DFT results

PBEsol run on GeCr2VSe6 [R3], neutral missing vanadium atom, 40-atom cell, from the pure elements finished: defect formation energy = 2.26 eV
rVV10 run on SnPt4S10 [C2/m], neutral missing sulfur atom (site 1 of 5), 30-atom cell, from the pure elements finished: defect formation energy = 2.03 eV